First-principles data

ZnSiN2 (R3m), neutral N vacancy (next to 3 Si and 1 Zn), 28-atom cell, from the pure elements | PET-OMat-S+D3(BJ) (machine-learned potential) | formation energy 4.50 eV
Cd2HgTe3 (No. 119), neutral Cd self-interstitial (Cd(i)), relative to the pure elements, supercell of 30 atoms | DFT-PBEsol | formation energy 0.61 eV